DFT results

Compound; Space group; Case; Method; Remark; Result
β-Ga2O3; C2/m; N on O's site next to a vacancy of Ga, on the Ga site with 4 O neighbours at a mean 1.84 Å and the O site with 3 Ga neighbours at a mean 1.87 Å, net spin 2 μB at charge 0 and 1 μB at charge -1; r2SCAN meta-GGA; "one charge is never the lowest (negative U); the host also self-traps holes; such energies were too low in their lab check"; Eem for hole capture at q = -1 (vertical, if radiative) 0.65 eV
bare r-TiO2(110) (r = rutile); -; reaction Ti* + 2 Al(C2H5)3(g) → [2 Al in Ti's place, with 2 C2H5 adsorbed]* + Ti(C2H5)4(g) at a top Ti atom (originally bonded to 5 O), 1.15 nm^2 surface supercell; r²SCAN+rVV10; "not checked against measurements; a state may be metastable; sensitive to the slab's thickness; the new atom lies far from the old one's site"; ΔE_conv -2.46 eV
pristine aluminum (111) substrate; -; "surface Al atom (bonded to 7 Al, and to C of the adsorbate; 0.4 Å above the adsorbate-free surface's top heavy atom) beside intact adsorbed hexafluoroacetylacetone (enol), coverage 0.91 × 10¹⁴ cm⁻²"; r²SCAN ΔSCF on r²SCAN+rVV10 geometries; its lab check passed, but had no case like this; "Al 2p3/2 binding energy (referenced to the Fermi level, calibrated to one measured line) 72.75 eV; Al 2p3/2 relative binding energy (substrate line set to zero) 0.10 eV; Al 2p3/2 BE shift from the substrate line (initial-state part only) 0.09 eV; Al 2p3/2 final-state shift vs. the substrate line 0.01 eV"
one Nb atom on free-standing monolayer 1H-WSe2 with two neighbouring empty Se columns; -; -; r²SCAN+rVV10; this method missed its lab check; "depth of the deepest binding site below the free-atom energy (positive if bound) 6.13 eV; ΔETS for atom permeation, referenced to the gas-phase atom -4.79 eV; energy at the most stable site relative to bulk Nb 0.63 eV; transition-state energy for passing through the sheet, relative to bulk Nb 1.97 eV; lowest-energy-site energy with respect to an adatom on the pristine monolayer -4.43 eV; saddle-point energy for permeation through the sheet, relative to an adatom on the pristine sheet -3.09 eV"
monolayer boron phosphide on a polar monolayer of CuInP2Se6; -; 2×2 on 1×1 cells, the polar layer strained to fit, as the polar layer's dipole switches from away from boron phosphide to toward it; optB86b-vdW; "not checked against measurements; sensitive to the choice of valence shells"; total-energy change per area, ΔE_tot/A -1.40 meV/Å^2
C1 Si1; P63mc; Be on Si's site at the C core of the basal 90° Shockley partial, 4H polytype, Burgers vector 1/3⟨1-100⟩, line along ⟨11-20⟩, glide plane (0001), core structure: glide set, with the double-period reconstruction, one defect per 12.3 Å of line; r2SCAN meta-GGA; this method missed its lab check in Si; "defect–dislocation interaction energy, attraction counted as positive, Fermi energy 0.48 eV above the valence band edge 1.33 eV; defect–dislocation interaction energy, attraction counted as positive, Fermi energy 2.4 eV above the valence band edge 0.17 eV"
bare AlN(10-10) surface; -; "Si atom (in H4Si2; bonded to 2 H and Si, and to N of the surface; one of 2 alike) of reacted Si2H6 (split into H4Si2 (on N) and 2 × H (on Al)), coverage 1.08 × 10¹⁴ cm⁻²"; r²SCAN ΔSCF on r²SCAN+rVV10 geometries; "its lab check passed, but had no case like this; other products may be lower"; Si 2p3/2 BE (vs. E_vac of the adsorbate-free surface, one-point calibration to experiment) 106.17 eV
amorphous InGaZnO4 with 6.9 OH per nm²; -; "band of the O-H stretch of OH bonded to Ga (one mode per cell) at the reacting site before the step O-H* + O-Si(SiCl3)Cl2* → (O)2Si(SiCl3)Cl* + HCl (earlier: Si2Cl6 binds at O-H and loses Cl as HCl; SiCl3 = trichlorosilyl), 1.2 nm² cell"; r²SCAN+rVV10; "not checked against measurements; one small patch, and a learned potential made the glass"; integrated IR absorption intensity per cell, polarised along the surface normal 3.8 km/mol
ordered Hf0.5Zr0.5O2; Pc; Zn_{Hf} defect, total magnetic moment 1 μB for q = -1 and 0 μB for q = -2; r²SCAN + one-dimensional multiphonon theory with HSE06 coupling; "one charge is never the lowest (negative U); the host also self-traps holes; from an extrapolated curve; near or past the s-wave limit, so it only shows fast capture; such values missed their lab check badly, and real capture can be far faster"; direct multiphonon hole capture cross-section at room temperature, charge state -2 1.5e-13 cm²
hydroxylated rutile SnO2(110), with 4.7 terminal OH and 4.7 bridging OH per nm²; -; "reaction O-SnBr3* + H2O → O-SnBr2(OH)* + HBr (co-reactant's ligand exchange; following O-H* + SnBr4 → O-SnBr3* + HBr; the grafted Sn is bonded to one O and one OH of the surface), 1.29 nm² cell"; rev-vdW-DF2//r²SCAN+rVV10; "not checked against measurements; sensitive to the slab's thickness"; "E_ads before reaction (negative = bound) -0.64 eV; reaction energy from separated reactants to separated products 0.48 eV; pre-desorption reaction energy, from separated reactants to adsorbed products 0.22 eV; E_des of the gaseous product 0.27 eV"
non-crystalline Ga-Zn oxide of metal composition Ga:Zn = 5:1; -; "O atom (bonded to 3 Ga; 2.56 Å from the defect) at interstitial H (charge -1; as H on metal; nearest metals Ga at 1.5 Å, Ga at 2.7 Å, Ga at 2.8 Å, Ga at 3.2 Å and Zn at 3.4 Å)"; HSE06 on r²SCAN geometries; "such values missed their lab check; a learned potential made the glass; usually not the lowest form at this charge"; ¹⁷O quadrupole coupling constant (C_Q) 7.01 MHz
2H-WSe2 (P63/mmc) with 6.25% of the Se atoms replaced by Te (2.0×10²¹ cm⁻³); -; bulk layered compound, periodic impurities in the neutral charge state, lattice vectors from r2SCAN+rVV10 before doping, SOC off; LAK on r²SCAN+rVV10 geometries; not checked against measurements; number of free carriers per dopant atom in the host bands 0.00
clean α-Al2O3(0001); -; "surface O atom (bonded to 5 Al; 2.2 Å below the adsorbate-free surface's top heavy atom; one of 2 alike) beside the adsorbed product of the step SiH3* → SiH2* + H* (earlier: SiH3(NiPr2) dissociates at its bond to NiPr2), coverage 0.73 × 10¹⁴ cm⁻²"; HSE06 ΔSCF on r²SCAN+rVV10 geometries; "its lab check passed, but had no case like this; the product may have lower forms"; "O 1s BE (vs. E_vac of the adsorbate-free surface, one-point calibration to experiment) 535.53 eV; O 1s relative binding energy (substrate line set to zero) 0.30 eV"
α-cristobalite SiO2(101) surface with 4.9 single silanol groups per nm²; -; band of the O-H stretch of weakly hydrogen-bonded OH bonded to Mo and Si (one mode per cell) at the reacting site after the step O-MoOCl3* + H → O-MoOCl2* + HCl (earlier: MoOCl4 binds at O-H and loses Cl as HCl), supercell cross-section 1.6 nm²; r²SCAN+rVV10; "such values missed their lab check in r2SCAN+rVV10; the product may have lower forms"; "band position (harmonic approximation) 3593 cm⁻¹; vibrational wavenumber in the harmonic approximation with hydrogen exchanged for deuterium 2618 cm⁻¹"
zircon-type HfSiO4; -; Sb_{Hf} defect, charge 0, spin 1/2, about D2d symmetry, nucleus: O with 1 Si at 1.62 Å, 1 Hf at 2.11 Å and 1 Sb at 2.31 Å, 2.31 Å from the atom with the most spin, mean of 4 alike; DD-PBE0 on HSE06 geometries; this charge is never the stable one; "isotropic part of the ¹⁷O hyperfine tensor -22.3 MHz; anisotropic ¹⁷O hyperfine coupling constant b (A∥ = a + 2b) -9.07 MHz; ¹⁷O nuclear quadrupole coupling e²Qq/h 3.28 MHz; net spin within the atom's Voronoi cell 0.054 electrons"
the reactant complex of the gas-phase protolysis WBr3F2 + HF → WBr2F3 + HBr; -; doublet; PBE0-D3(BJ)//ωB97X-D3(BJ); "not checked against measurements; strong spin-orbit coupling is left out"; relative enthalpy ΔH at 298 K (isolated reactants taken as zero) -41.5 kJ/mol
(0001) surface of ruthenium, initially bare, with 1.3 oxygen atoms added per square nanometer; -; recoil ejection of Ru from the surface, Ru kicked along the outward surface normal with 9.393 eV, bonded by 9 Ru-Ru and 1 Ru-O bonds, 1.09 Å beneath the topmost atom, 0.76 nm² supercell, T = 0 K, single trajectory; r²SCAN molecular dynamics; -; "normal kinetic energy of the Ru atom at 13.97 fs 7.90 eV; normal kinetic energy of the Ru atom at 25.96 fs 6.62 eV; normal kinetic energy of the Ru atom at 41.66 fs 5.38 eV; normal kinetic energy of the Ru atom at 59.2 fs 3.98 eV; normal kinetic energy of the Ru atom at 77.2 fs 2.89 eV; normal kinetic energy of the Ru atom at 101.2 fs 1.88 eV"
O interstitial near the amorphous Al2O3/amorphous InGaZn4O7 interface; -; on the a-Al2O3 side, 0.3 Å from interface 2, bonds to Al: 3 at charge 0, 3 at charge -2; HSE06 hybrid DFT; "one site in one model; the defect moves or rebonds away from this site; not converged with the cell's size; this method missed its lab check"; defect effective U parameter centered on charge state -1 -0.45 eV
OH/H-terminated Ge(100)-(2×1) (one of each per dimer, all OH on the same side of the dimer row); -; "C atom (in C6H18N3Zr; bonded to 3 H and N; one of 6 alike) of the adsorbed product of the step O-H* + Zr(NMe2)4 → O-Zr(NMe2)3* + HNMe2, coverage 0.78 × 10¹⁴ cm⁻²"; r²SCAN ΔSCF on r²SCAN+rVV10 geometries; "not checked against measurements; the product may have lower forms"; "C 1s core-level shift (CLS) vs. gas-phase Zr(NMe2)4 C bonded to 3 H and N, mean of 8 alike atoms -0.53 eV; initial-state part of the C 1s shift (relative to C bonded to 3 H and N in gaseous Zr(NMe2)4, a mean over 8 such atoms) 0.45 eV; final-state (screening) component of the C 1s core-level shift relative to C bonded to 3 H and one N neighbour in gaseous tetrakis(dimethylamido)zirconium, averaged over 8 such atoms -0.98 eV"
InAs; F-43m; Mn on In's site at the intrinsic stacking fault on (111), charge -1; PBEsol on rescaled r²SCAN geometries (VASP); "not checked against measurements; uncertain by about 0.005 eV from the potential step across the fault"; "dopant segregation energy at the site closest to the fault plane, taken from the side of the polar fault with the lower dopant energy, negative values meaning segregation is favored 0.020 eV; minimum segregation energy over sites near the planar fault, for the side of the polar fault on which the defect has the lower energy, negative if bound to the fault 0.001 eV"
bare beta-Si3N4 (0001); -; "gain peak (mostly the antisymmetric C-H stretch of CH3 bonded to N; the higher in wavenumber of 2 such) in the infrared difference spectrum (after less before, reacting groups only, field normal to the surface, 20 cm-1 line width) of the step SiMe3(NMe2) → SiMe3* + NMe2*, supercell cross-section 1.5 nm²"; r²SCAN+rVV10; "not checked against measurements; the product may have lower forms"; IR intensity gain per cell, expressed as a single line of equal peak height 9.4 km/mol
gas-phase ligand-exchange reaction Al(CH3)2Cl + SiF4 → Al(CH3)ClF + SiF3CH3; -; -; transition-state theory with Eckart tunneling on ωB97M-V//ωB97X-D3(BJ); not checked against measurements; "log10 of the reaction efficiency k/k_coll at 100 °C in the high-pressure limit -11.3; log10 of the reaction efficiency k/k_coll at 200 °C in the high-pressure limit -10.1; log10 of the reaction efficiency k/k_coll at 300 °C in the high-pressure limit -9.3; log10 of the reaction efficiency k/k_coll at 400 °C in the high-pressure limit -8.7"
O-terminated TiN(111) (a full O layer at the next N sites) with H on 1/3 of the O atoms; -; "band of the symmetric Ti-O stretch of O bonded to three Ti (mixed with the symmetric Ti-O stretch of OH bonded to three Ti; the higher in wavenumber of 2 such; one mode per cell), supercell cross-section 0.9 nm²"; DFT (PBEsol); "such values missed their lab check in r2SCAN+rVV10; an idealized termination"; band position (harmonic approximation) 611 cm⁻¹
non-crystalline Ga-Zn oxide of metal composition Ga:Zn = 2:1; -; "Ga atom (bonded to 4 O; 3.78 Å from the defect) at an O vacancy (charge +2; the missing O was bonded to 2 Ga and 1 Zn; nearest metals Ga at 2.1 Å, Zn at 2.1 Å, Ga at 2.5 Å, Zn at 2.8 Å and Ga at 3.1 Å)"; LAK on r²SCAN geometries; "such values missed their lab check; a learned potential made the glass; includes a lasting rearrangement of the glass"; ⁷¹Ga C_Q 9.9 MHz
reaction Mo(N(CH3)2)4(g) + 4 NH3(g) → Mo(s) + 8 HCN(g) + 14 H2(g); -; -; optB88-vdW//rev-vdW-DF2; this method missed its lab check, putting depositions too far uphill; "electronic contribution to the reaction energy 15.94 eV; reaction free energy ΔG(T = 200 °C, pi = 1 bar for each gas) 1.71 eV; reaction free energy ΔG(T = 300 °C, pi = 1 bar for each gas) -0.56 eV; reaction free energy ΔG(T = 400 °C, pi = 1 bar for each gas) -2.87 eV"
BaTiO3-based perovskite alloy with 2 Sr on the Ba sublattice and 2 Zr on the Ti sublattice per 8 formula units; -; one SQS cell, no residual stress, Cm, pseudocubic axes a ≤ b ≤ c, single domain, 0 K, strain held fixed; DFT (PBEsol); "the same calculation in r2SCAN+rVV10 missed its lab check; the cell is polar, so this may be a frozen ferroelectric's response"; "avg. static dielectric constant κ 50.5; zero-frequency relative permittivity along a 59.5; εb(0) 59.5; total (ionic + electronic) dielectric constant in the c direction 32.4"
zinc blende Si0.5Ge0.5; -; vanadium in an interstitial position, an ordered alloy, charge +2, spin 3/2, about Td symmetry, nucleus: Ge with 4 Si at 2.40 to 2.46 Å and 1 V at 2.82 Å, 2.82 Å from the atom with the most spin, mean of 6 alike; PBEsol on HSE06 geometries; -; net spin within the atom's Voronoi cell 0.067 electrons
OH/H-terminated Si(100)-(2×1) (one of each per dimer, all OH on the same side of the dimer row); -; "surface O atom (bonded to H and Si, and to Nb of the adsorbate; donating an H bond to O; 0.1 Å below the adsorbate-free surface's top heavy atom) beside intact adsorbed NbCl5, coverage 0.85 × 10¹⁴ cm⁻²"; r²SCAN on r²SCAN+rVV10 geometries; the surface is metastable, as it has a lower form; "net Bader charge of the oxygen atom in the ground state -1.48 e; Q_Bader of O (final state, incl. core-hole charge) -0.98 e"
monoclinic ZrO2; P21/c; C_{O}-Hf_{Zr} complex, charge +1, spin 1/2, on the O site with 3 Zr at a mean 2.09 Å, about C1 symmetry, nucleus: O with 3 Zr at 2.13 to 2.29 Å and 1 Hf at 2.14 Å, 2.68 Å from the atom with the most spin; HSE06 hybrid DFT; -; p-projected spin magnetization within the atom's PAW sphere 0.008 electrons
wurtzite InN; P63mc; W on In's site, charge +3; DFT (PBEsol); "from a small supercell, whose images affect the defect strongly; the host's gap nearly or wholly closes in this functional"; "k_stretch(W–N) for the nearest N 20.7 eV/Å²; radial force constant kr between W and each of the 2nd to 4th closest neighbouring N atoms 19.3 eV/Å²"
monoclinic HfO2; P21/c; V_{Hf}-V_{O} complex, O site in a shell of 3 Hf, mean radius 2.08 Å, charge states -1 and -2 with net moments of 1 μB and 0 μB respectively; HSE06 hybrid DFT; "one charge is never the lowest (negative U); the carrier changes its orbital on the way; such barriers missed their lab check, and real ones can be far lower"; "classical electron-capture energy barrier from the crossing of the configuration-coordinate curves, initial charge -1 1.17 eV; Marcus barrier for electron capture in charge state -1 1.32 eV"
pristine copper (111) substrate; -; "N atom (in NH; bonded to H, and to 3 Cu of the surface) of the adsorbed product of the step NH2* → NH* + H* (earlier: NH2 is adsorbed alone), coverage 1.14 × 10¹⁴ cm⁻²"; r²SCAN+rVV10; the product may have lower forms; "bond length d(N-H) 1.01 Å; smallest r(N–Cu) to a substrate atom 1.87 Å; maximum N–Cu bond distance to the substrate 1.90 Å; height h above the top non-H atom of the adsorbate-free slab 1.2 Å"